DFT results

1. Ca3TaN3 (space group Cmcm): PBEsol Debye characteristic temperature from elastic data 403.6 K
2. Zr6C2O (space group Pnnm): PBEsol Debye characteristic temperature from elastic data 417.2 K
3. NbRhAl2 (space group P4/mmm): PBEsol Debye characteristic temperature from elastic data 478.3 K
4. Mo3Ti4 (space group Cm): PBEsol Debye characteristic temperature from elastic data 365.3 K
5. Pd2Au2Ag3 (space group C2/m): PBEsol Debye characteristic temperature from elastic data 241.3 K
6. GaTl2Cs3O6 (space group C2/m): SevenNet-0 (machine-learned potential) Debye characteristic temperature from elastic data 179.8 K
7. In4Au5Ag3Mg2Ca2 (space group Cm): PET-OMat-S (machine-learned potential) Debye characteristic temperature from elastic data 156.2 K
8. SrCa3Au2P2 (space group Cm): HSE06 Debye characteristic temperature from elastic data 200.8 K
9. CdK2GeSe4 (space group I-42m): PBEsol Debye characteristic temperature from elastic data 183.0 K
10. Ga5MnSc6 (space group Immm): PBEsol Debye characteristic temperature from elastic data 390.1 K
11. Sn2Zn2GeO8 (space group C2/m): PBEsol Debye characteristic temperature from elastic data 311.3 K
12. NbMnZn2O6 (space group P1): HSE06 Debye characteristic temperature from elastic data 549.6 K